{"compound": "(100)-oriented PtPdSi surface", "space_group": "I-4m2, no. 119", "system": "6.1 Å film", "method": "PW91", "E_vac − E_F [eV]": 4.9}